Simulation summary

orthorhombic As2GaIn2Sb (space group Imm2) by PW91 (remark: doubtful: it includes the strain energy of another functional's geometry) => formation energy per atom -0.20 eV/atom
hexagonal MoN2Zr (space group P-6m2), +1% biaxial strain in the (0001) plane by DFT-PBEsol => a 2.967 Å, c-axis lattice parameter 5.788 Å, D_calc 8.098 g/cm^3, mean nearest-neighbor separation 2.200 Å, distance from zirconium to the closest atom in its first coordination shell 2.335 Å, longest Zr–neighbour distance in the first coordination sphere 2.335 Å
monoclinic wolframite NbO4Sc, +2% biaxial strain in the (001) plane, other dimensions held by DFT-PBEsol => strain energy 10.40 meV atom⁻¹, average in-plane stress (σxx + σyy)/2 (tensile > 0) 7.436 GPa
HfSn2GeO8 (space group Pmmm) by DFT-PBEsol => average volume per atom 11.6 Å3/atom
Ni2In-type CoMnSi (space group P6_3/mmc), on the lattice of MnCoGe by DFT (LDA) => magnetic moment 0.84 μ_B/atom
orthorhombic ordered AlP0.875As0.125 (space group Pmm2), +2% uniaxial strain along [010] by GFN1-xTB (tight binding) => average volume per atom 21.7 Å3/atom
Cr3SnO8 (space group C2/m), at 9 GPa by HSE03 => magnetic moment 0.50 μ_B/atom
NbMoS4 (space group P-3m1) by PBE+D3(BJ) => formation energy per atom -1.07 eV/atom
Nb2VCN2 (space group I4mm) by DFT-r2SCAN => a 3.118 Å, c-axis lattice parameter 12.97 Å, D_calc 7.290 g/cm^3, mean nearest-neighbor separation 2.114 Å
tetragonal HfNbO8Zr2 (space group P-4m2), +3% biaxial strain in the (110) plane by PET-OMat-S (machine-learned potential) => strain energy 19.70 meV atom⁻¹, average in-plane stress (σxx + σyy)/2 (tensile > 0) 8.571 GPa
tetragonal ordered Hf0.5Zr0.5O2 (space group I4_1/a) by DFT-PBE => calculated minimum direct band gap 4.428 eV
La4Y2O9 (space group C2/m), at 15 GPa by MACE-MPA-0 (machine-learned potential) => average volume per atom 14.1 Å3/atom